{"formula": "ordered Mg0.5Hg0.5Te", "sg": "I-42d", "case": "P = 3 GPa", "xc": "EV93", "computed minimum direct band gap [eV]": 1.506}